Calculated properties

## Ca2 In1 (space group I4/mmm)
HSE06 results
mean Fermi velocity: 7.013 10⁵ m/s

## B2 TiIr, at 4 gigapascals
LDA results
remark: doubtful
mean Fermi velocity: 2.948 10⁵ m/s

## Au1 Ni2 Zn1 (space group I4/mmm), -0.75% (001) biaxial strain
r²SCAN-L results
mean Fermi velocity: 3.040 10⁵ m/s
energy relative to the unstrained cell: 0.185 meV/atom
mean in-plane stress, positive in tension: -0.658 GPa

## Ga1 Na1 Te2 (space group R-3m), using the NaScTe2 cell parameters
PBEsol results
mean Fermi velocity: 3.690 10⁵ m/s

## Sn1 Ti3 (space group Pm-3m), applied [110]–[001] shear of +2.25%
LDA results
remark: doubtful
mean Fermi velocity: 1.989 10⁵ m/s

## ZnNiN (space group P4/mmm), on the lattice of MgNiN
PBEsol results
mean Fermi velocity: 2.760 10⁵ m/s
shear modulus (Hill average): 30.02 GPa
Young's modulus (Hill average): 83.76 GPa
elastic constant C11: 150.6 GPa
elastic constant C12: 66.60 GPa
elastic constant C13: 98.69 GPa

## C1 Ga1 Hf2 (space group R3m), at 4 gigapascals
r2SCAN results
mean Fermi velocity: 6.370 10⁵ m/s

## Pd2CuGa (space group P4/mmm), -1.6% biaxial strain in the (001) plane
PBEsol+SOC results
remark: doubtful
mean Fermi velocity: 5.699 10⁵ m/s

## NiAs-type scandium monotelluride (space group P63/mmc), -2.4% axial strain along [11-20] at fixed cross-section
r2SCAN results
remark: doubtful
mean Fermi velocity: 3.134 10⁵ m/s

## Au1 Bi1 Sn1 (space group I4mm)
BEEF-vdW results
remark: doubtful
mean Fermi velocity: 8.505 10⁵ m/s

## SnGe (space group C2/m), -3.6% biaxial strain in the (010) plane
PBEsol results
remark: doubtful
mean Fermi velocity: 9.522 10⁵ m/s

## Rh1 Ti1 (space group P4/mmm), -3% axial strain in the [001] direction
PBEsol results
mean Fermi velocity: 3.392 10⁵ m/s
uniaxial stress, positive in tension: -2.967 GPa

## In2Pb (space group Fm-3m)
r2SCAN results
mean Fermi velocity: 7.647 10⁵ m/s

## Ba1 Ge1 Rh1 Sr1 (space group R3m)
PBEsol results
remark: doubtful
mean Fermi velocity: 2.001 10⁵ m/s

## SrZnSn (space group P-6m2)
PBEsol results
remark: doubtful
mean Fermi velocity: 4.349 10⁵ m/s

## Al2 Ca1 Sb1 (space group P4/mmm)
optPBE-vdW results
remark: doubtful
mean Fermi velocity: 6.735 10⁵ m/s

## Al1 Nb1 Ni2 (space group P4/mmm)
LDA (VWN)+SOC results
remark: doubtful
mean Fermi velocity: 4.400 10⁵ m/s

## Hf1 Te1 (space group P63/mmc)
PBEsol results
remark: doubtful
mean Fermi velocity: 3.816 10⁵ m/s

## As1 Hg1 Sb1 (space group P3m1)
LDA results
remark: doubtful
mean Fermi velocity: 8.376 10⁵ m/s

## Hf2 In1 N1 (space group R-3m), -1% axial strain in the [11-20] direction
PBEsol results
remark: doubtful
mean Fermi velocity: 4.604 10⁵ m/s

## TiN (space group P63/mmc), at 1.5 GPa
SCAN results
remark: doubtful
mean Fermi velocity: 3.709 10⁵ m/s

## Pd2 Pt1 Yb1 (space group P4/mmm)
LDA results
mean Fermi velocity: 0.684 10⁵ m/s

## 3R-niobium(IV) sulfide, +3% axial strain in the [11-20] direction
rev-vdW-DF2 results
mean Fermi velocity: 2.254 10⁵ m/s
energy relative to the unstrained cell: 7.452 meV/atom
uniaxial stress, positive in tension: 4.139 GPa

## AlAs (aluminium arsenide) (space group Cmcm)
PBEsol results
remark: doubtful
mean Fermi velocity: 5.825 10⁵ m/s

## InSb (indium monoantimonide) (space group P63/mmc), at 1 gigapascals
HSE06 results
remark: doubtful
mean Fermi velocity: 10.36 10⁵ m/s

## Ba1 Sn2 (space group P6/mmm)
rev-vdW-DF2 results
remark: doubtful
mean Fermi velocity: 5.850 10⁵ m/s

## NbS (niobium(II) sulfide) (space group P63/mmc), starting prototype: wurtzite
LDA results
mean Fermi velocity: 3.753 10⁵ m/s
energy relative to the NiAs type structure: 545.8 meV/atom

## InBi (space group P4/nmm), -3.6% biaxial strain in the (100) plane
MS0 results
remark: doubtful
mean Fermi velocity: 6.908 10⁵ m/s
energy relative to the unstrained cell: 14.29 meV/atom

## AgSbTe2 (silver antimony ditelluride) (space group Cmmm)
PBEsol results
remark: doubtful
mean Fermi velocity: 8.018 10⁵ m/s

## C2 Pb1 Si1 (space group Pmm2), using the SnSiC2 cell parameters
rev-vdW-DF2 results
remark: doubtful
mean Fermi velocity: 7.199 10⁵ m/s

## Mo1 Nb2 Ru1 (space group P4/mmm)
HSE12s results
remark: doubtful
mean Fermi velocity: 5.653 10⁵ m/s

## Cu1 In2 Ni1 (space group P-6m2)
LDA results
remark: doubtful
mean Fermi velocity: 5.506 10⁵ m/s